First-principles data

Compound, System, Method, Remark, Thermodynamic threshold (T = 0 K) [eV]
gas-phase dissociative electron attachment e⁻ + HfCp(NMe2)3 → Hf(NMe2)3⁻ + Cp, -, ωB97M-V//ωB97X-D3(BJ), not checked against measurements, 4.35
gas-phase ion-pair formation e⁻ + CH2Ph → C7H6⁺ (SMILES [CH]c1ccccc1) + H⁻ + e⁻, parent molecule: benzyl radical, CCSD(T)//ωB97X-D3(BJ), not checked against measurements, 11.41